formula, system, functional, GeH height at 205.89 fs relative to its initial position [angstrom], GeH height at 269.44 fs relative to its initial position [angstrom], GeH height at 344.25 fs relative to its initial position [angstrom]
"Si0.5Ge0.5(100)-(2×1), with one H on each dimer atom", "recoil ejection of GeH from the surface, kick 50° from the outward normal at a random open azimuth to the group GeH as a whole, which has 2 Ge-Ge and 1 Ge-Si bonds to the surface and whose Ge lies 1.45 Å below the highest atom, 1.22 nm² cell at 0 K, one trajectory after a recoil of 9.039 eV", r2SCAN molecular dynamics, 3.50, 4.00, 4.51